Simulation summary

[r2SCAN+rVV10] (101) surface of α-cristobalite SiO2 with 4.9 Q³ silanols/nm², loss peak (mostly the symmetric C-H stretch of CH3 bonded to O) in the infrared difference spectrum (after less before, reacting groups only, field normal to the surface, 20 cm-1 line width) of the step O-Hf(OMe)3* + H2O → O-Hf(OH)(OMe)2* + MeOH (earlier: Hf(OMe)4 monomer binds at O-H and loses OMe as MeOH), 1.6 nm² supercell (remark: not checked against measurements; the product may have lower forms): loss of infrared intensity per cell, expressed as that of a single line of equal height = 30 km/mol
[r2SCAN+rVV10] amorphous InGaZnO4 with 6.9 OH per nm², loss peak (mostly the antisymmetric deformation of CH3 bonded to N; the higher in wavenumber of 2 such) in the infrared difference spectrum (after less before, reacting groups only, field normal to the surface, 20 cm-1 line width) of the step O-H* + O-SiMe2(NMe2)* → (O)2SiMe2* + HNMe2 (earlier: SiMe2(NMe2)2 binds at O-H and loses NMe2 as HNMe2), 1.2 nm² cell (remark: not checked against measurements; one small patch, and a learned potential made the glass; the product may have lower forms): loss of infrared intensity per cell, expressed as that of a single line of equal height = 1.7 km/mol